the reaction Sc(MeCp)3* → Sc(MeCp)2* + (MeCp)* on Al/Sc-terminated Al3Sc(111) precovered with 2.0 (MeCp) per nm², 2.03 nm² cell
functional: rev-vdW-DF2
remark: this method missed its lab check on clean surfaces' barriers; the surface itself rearranges; the barrier may be too high, as the path starts above the reactants' lowest state; the layer rearranges into a higher form than its reference, and a lower one may exist; no saddle, and the path may rise further
energy of the proposed path's top above the adsorbed reactant: 0.47 eV

the reaction Al(C2H5)3* → Al(C2H5)2* + C2H5* on Al-terminated θ-CuAl2(001) precovered with 3.3 (Cp) per nm², 1.83 nm² cell
functional: r2SCAN+rVV10//rev-vdW-DF2
remark: the same calculation in rev-vdW-DF2 missed its lab check on clean surfaces' barriers; the surface itself rearranges; the layer rearranges into a higher form than its reference, and a lower one may exist; the search may have missed a lower arrangement of the layer; the barrier may be far too high, as the top wasn't joined to the reactant; getting through the layer probably has a higher barrier; no saddle, as the path falls straight to the products
energy of the proposed path's top above the adsorbed reactant: 1.63 eV
energy of the proposed path's top relative to the gas-phase reactant: 0.53 eV

surface reaction O$_3$_ads → O$_2$_ads + O_ads on Ir(211) with 9.1 × 10¹⁴ cm⁻² of preadsorbed O, simulation cell of 1.09 nm² in the surface plane
functional: rev-vdW-DF2
remark: this method missed its lab check on clean surfaces' barriers; the layer rearranges into a higher form than its reference, and a lower one may exist; an adsorbed state may be short-lived; it may split as it lands; the layer has a lower arrangement that the search missed; the search may have missed a lower arrangement of the layer; no saddle, as the path falls straight to the products
energy of the proposed path's top above the adsorbed reactant: 0.20 eV

reaction Rh(CH2CHCHCH2)(Cp)* → Rh(CH2CHCHCH2)* + (Cp)* on Rh(111) precovered with 1.9 (Cp) per nm², simulation cell of 1.57 nm² in the surface plane
functional: rev-vdW-DF2
remark: this method missed its lab check on clean surfaces' barriers; an adsorbate's ring lies on the surface, and has nearly left its metal; an adsorbed state may be short-lived; no saddle, as the path falls straight to the products; the top lies below the separated reactants or products
energy of the proposed path's top above the adsorbed reactant: -0.03 eV

Al(C$_2$H$_5$)I(ads) → Al(C$_2$H$_5$)(ads) + I(ads) on Al-terminated D023-ZrAl$_3$(110)
functional: optB88-vdW//rev-vdW-DF2
remark: the same calculation in rev-vdW-DF2 missed its lab check; no saddle was found on the path
energy of the proposed path's top above the adsorbed reactant: 0.00 eV

reaction Ru(acac)2(CO)2* → Ru(acac)2(CO)* + CO* on Ru(10-15) precovered with 5.9 NH per nm², 1.69 nm² cell, acac: acetylacetonate
functional: rev-vdW-DF2
remark: this method missed its lab check on clean surfaces' barriers; the layer rearranges into a higher form than its reference, and a lower one may exist; the search may have missed a lower arrangement of the layer; the barrier may be far too high, as the top wasn't joined to the reactant; no saddle, as the path falls straight to the products
energy of the proposed path's top above the adsorbed reactant: 0.37 eV
energy of the proposed path's top relative to the gas-phase reactant: -1.86 eV

elementary step Si$_2$H$_6$* → SiH$_3$SiH$_2$* + H* on CoSi$_2$(111) (Si termination) with PF$_3$ pre-adsorbed at 1.8 per nm², simulation cell of 1.12 nm² in the surface plane
functional: rev-vdW-DF2
remark: this method missed its lab check on clean surfaces' barriers; the barrier may be far too high, as the top wasn't joined to the reactant; no saddle, as the path falls straight to the products
energy of the proposed path's top above the adsorbed reactant: 0.36 eV

surface step Al(CH$_3$)$_2$(ads) → Al(CH$_3$)(ads) + CH$_3$(ads) on Al/Rh-terminated RhAl(110) with a preadsorbed C coverage of 8.9 nm⁻², simulation cell of 1.01 nm² in the surface plane
functional: optB88-vdW//rev-vdW-DF2
remark: the same calculation in rev-vdW-DF2 missed its lab check on clean surfaces' barriers; the surface itself rearranges; the layer rearranges into a lower form than its reference; the layer has a lower arrangement that the search missed; counts from the reactant's rearranged layer; the top may be too high, as its layer is in a higher form than the reactant's; may include a further rebuilding of the surface; the layer is metastable; no saddle, and the path may rise further
energy of the proposed path's top above the adsorbed reactant: 0.28 eV
energy of the proposed path's top above the separately adsorbed products: 0.82 eV

the reaction BHF2* → BF2* + H* on Pt(111)
functional: optB88-vdW//rev-vdW-DF2
remark: the same calculation in rev-vdW-DF2 missed its lab check; no saddle was found on the path; the top lies below the separated reactants or products
energy of the proposed path's top above the adsorbed reactant: -0.06 eV
energy of the proposed path's top relative to the gas-phase reactant: -0.20 eV